Computed values

| compound | symmetry | system | method | remark | result |
|---|---|---|---|---|---|
| a-In-Ga-O (cation ratio In:Ga = 1:1) | - | O atom (neighbours Ga at 1.86 Å (which has 3 O), Ga at 1.94 Å (5 O), In at 2.07 Å (7 O); 3.32 Å from the defect) at an O vacancy (charge 0; the missing O was bonded to 1 In and 2 Ga; nearest metals Ga at 1.6 Å, In at 1.6 Å, Ga at 2.7 Å, Ga at 3.0 Å and In at 3.2 Å) | r2SCAN ΔSCF | not checked against measurements; a learned potential made the glass | core-level O 1s binding-energy shift (relative to its element's mean in the defect-free film) -0.88 eV |
| a-In-Zn-O (cation ratio In:Zn = 2:1) | - | O atom (neighbours Zn at 2.05 Å (which has 4 O), In at 2.06 Å (4 O), In at 2.16 Å (6 O), In at 2.24 Å (5 O)), defect-free, melt-quenched sample 1 | r2SCAN ΔSCF | not checked against measurements; a learned potential made the glass | core-level O 1s binding-energy shift (relative to its element's mean in the defect-free film) 0.31 eV |
| amorphous InGaZnO4 | - | O atom (of those within 4 Å) whose 1s level changes most at interstitial H (charge -1) | LAK ΔSCF on r2SCAN geometries | not checked against measurements; a learned potential made the glass; without the cell's charged background, about 0.2 eV higher per unit of positive charge; some sites aren't minima in HSE06; some sites include a lasting rearrangement of the glass; most sites probably have a lower form | core-level O 1s binding-energy shift (relative to its element's mean in the defect-free film, mean over 63 sites) -0.32 eV; core-level O 1s binding-energy shift (relative to its element's mean in the defect-free film, lowest of 63 sites) -1.22 eV; core-level O 1s binding-energy shift (relative to its element's mean in the defect-free film, highest of 63 sites) 0.84 eV; core-level O 1s binding-energy shift (relative to its element's mean in the defect-free film, mean over the 3 sites where it's bonded to 2 Ga and 1 Zn) -0.31 eV; core-level O 1s binding-energy shift (relative to its element's mean in the defect-free film, mean over the 4 sites where it's bonded to 1 Ga and 2 Zn) -0.44 eV; core-level O 1s binding-energy shift (relative to its element's mean in the defect-free film, mean over the 8 sites where it's bonded to 2 In and 1 Ga) -0.60 eV |
| amorphous mixed oxide of indium, gallium and zinc in the atomic proportions 3:1:2 | - | O atom (neighbours Ga at 1.82 Å (which has 4 O), Zn at 1.91 Å (4 O), In at 2.13 Å (6 O)), defect-free, melt-quenched sample 7 | HSE06 ΔSCF on r2SCAN geometries | not checked against measurements; a learned potential made the glass | core-level O 1s binding-energy shift (relative to its element's mean in the defect-free film) 0.12 eV |
| non-crystalline HfO₂ on top of a single MoS₂ monolayer | - | O atom (bonded to 5 Hf at 2.13 to 2.79 Å; 2.3 Å from the defect's centre; 6.1 Å into the amorphous HfO2 from the interface) at an O vacancy (charge +2; 6.1 Å into the amorphous HfO2 from the interface) in a stack | r2SCAN ΔSCF on HSE06+D3(BJ) geometries | atoms' shifts narrowly missed their lab check; one small model of the interface; includes a wider rearrangement of the stack | core-level O 1s binding-energy shift (relative to the mean line inside the amorphous HfO2 without the defect) 0.45 eV |
| monoclinic HfO2(010) between TiN(001) electrodes with 3.7 more O per nm² | - | O atom (bonded to 3 Hf at 2.00 to 2.08 Å; 3.1 Å from the defect's centre; 4.4 Å into the monoclinic HfO2(010) from the electrode's outer plane) at interstitial O (1.7 Å into the monoclinic HfO2(010) from the electrode's outer plane) in a stack | r2SCAN ΔSCF | atoms' shifts narrowly missed their lab check; one small model of the interface; includes a wider rearrangement of the stack; the shift's zero is unsure by a few tenths of an eV | core-level O 1s binding-energy shift (relative to the mean line 3 to 5.5 Å from the metal in the monoclinic HfO2(010) without the defect) -0.13 eV |
| dried amorphous SiO₂ substrate with exposed, strained silicon sites and 1.4 × 10¹⁴ free OH groups per cm² | - | O atom (bonded to Mo) of intact adsorbed MoOCl4, areal coverage of 0.69 per square nanometer | PBEsol ΔSCF on r2SCAN+rVV10 geometries | not checked against measurements; one small patch, and a learned potential made the glass; the surface is metastable, as it has a lower form; at best metastable, as a reacted form is lower; less sure, as electrons probably drifted into a level that the hole pulls down | core-level O 1s binding-energy shift (relative to O bonded to Mo in gaseous MoOCl4) -0.65 eV |
| amorphous In-Ga-Zn oxide (In:Ga:Zn = 1:1:2) | - | O atom (of a hydroxyl; neighbours Ga at 1.85 Å (which has 4 O), In at 2.36 Å (4 O), In at 2.44 Å (5 O); H at 0.984 Å; 0.98 Å from the defect) at interstitial H (charge -1; as a hydroxyl; nearest metals Ga at 2.4 Å, In at 2.7 Å, In at 2.8 Å, Zn at 3.0 Å and In at 3.0 Å) | HSE06 ΔSCF on r2SCAN geometries | a learned potential made the glass; it may ionize in a larger cell; metals trap two of the electrons, and in HSE06 such forms are almost never as stable as charge +1; includes a lasting rearrangement of the glass; without the cell's charged background, about 0.2 eV higher per unit of positive charge | core-level O 1s binding-energy shift (relative to its element's mean in the defect-free film) 0.91 eV |
| monoclinic HfO2 | P21/c | As on Hf's site, charge +1, atom: O with 3 Hf at 2.04 to 2.09 Å, 2.9 Å from the defect | HSE06 ΔSCF on r2SCAN geometries | such values missed their lab check | core-level O 1s binding-energy shift (relative to the same site in the perfect crystal) -0.58 eV; core-level O 1s binding-energy shift (relative to the mean over O's sites in the perfect crystal) -0.32 eV |
| HfO₂/SiO₂ (IL)/Si(001) | - | O atom (bonded to 1 Si at 1.60 Å and 2 Hf at 2.09 to 2.23 Å; 0.1 Å into the amorphous HfO2 from the SiO2/HfO2 interface nearest the channel's lower face) in a stack | PBEsol ΔSCF on HSE06 geometries | atoms' shifts narrowly missed their lab check; one small model of the interface; includes this model's interface dipole | core-level O 1s binding-energy shift (relative to the mean line inside the amorphous SiO2 on the channel's upper face) -0.51 eV; initial-state part of the O 1s shift (relative to the mean line inside the amorphous SiO2 on the channel's upper face) 0.00 eV; final-state (screening) part of the O 1s shift (relative to the mean line inside the amorphous SiO2 on the channel's upper face) -0.51 eV |
| a-In-Zn-O (cation ratio In:Zn = 1:1) | - | O atom (neighbours Zn at 1.94 Å (which has 3 O), Zn at 2.03 Å (4 O), Zn at 2.04 Å (4 O), In at 2.10 Å (5 O); 1.7 Å from the defect) at an O vacancy (charge +2; the missing O was bonded to 1 In and 3 Zn; nearest metals Zn at 2.0 Å, Zn at 2.2 Å, Zn at 2.5 Å, In at 2.6 Å and Zn at 3.4 Å) | r2SCAN ΔSCF | not checked against measurements; a learned potential made the glass; without the cell's charged background, about 0.2 eV higher per unit of positive charge | core-level O 1s binding-energy shift (relative to its element's mean in the defect-free film) 1.23 eV |
| amorphous mixed oxide of indium, gallium and zinc in the atomic proportions 1:3:2 | - | O atom (of a hydroxyl; neighbours Zn at 2.08 Å (which has 5 O), In at 2.27 Å (6 O), In at 2.32 Å (6 O); H at 0.971 Å; 0.97 Å from the defect) at interstitial H (charge +1; as a hydroxyl; nearest metals Zn at 2.4 Å, In at 2.5 Å, In at 2.8 Å, Ga at 2.9 Å and Zn at 2.9 Å) | r2SCAN ΔSCF | a learned potential made the glass; without the cell's charged background, about 0.2 eV higher per unit of positive charge | core-level O 1s binding-energy shift (relative to its element's mean in the defect-free film) 1.60 eV |